First-principles data

We ran DFT (r2SCAN) on AlNi (#221) (in shear on (123) along [-1-11], other stresses relaxed) and found that its strain normal to the shear plane at 36.8% shear strain is 6.1 %, its strain normal to the shear plane at 38.5% shear strain is 6.0 %, its strain normal to the shear plane at 42% shear strain is 5.7 % and its strain normal to the shear plane at 45.5% shear strain is 5.2 %.

We ran DFT (r2SCAN) on an ordered alloy with germanium at a site fraction x = 1/8 on the silicon sublattice of Si (#227) (neutral Si7Ge cell of symmetry P-43m, in shear on (111) along [11-2], other stresses relaxed) and found that its strain normal to the shear plane at 42% shear strain is -1.8 % and its strain normal to the shear plane at 45.5% shear strain is -2.6 %.

When an ordered alloy with scandium at a site fraction x = 1/6 on the aluminum sublattice of AlN (#186) (wurtzite structure, neutral Al5ScN6 cell of symmetry P31m, in shear on (10-10) along [-12-10], other stresses relaxed) is calculated with DFT (r2SCAN), the strain normal to the shear plane at 21% shear strain is 3.0 %, the strain normal to the shear plane at 22.3% shear strain is 3.2 %, the strain normal to the shear plane at 24.5% shear strain is 3.6 % and the strain normal to the shear plane at 28% shear strain is 4.1 %.